{"compound": "CaInZn2", "space_group": "P4/mmm, No. 123", "method": "MS2", "ΔHf [eV per atom]": -0.12}
{"compound": "AlTi", "space_group": "Pnma, No. 62", "method": "GGA-PBEsol", "bulk modulus B0 [GPa]": 121, "measured": "AlTi (γ, P4/mmm): bulk modulus 111 GPa"}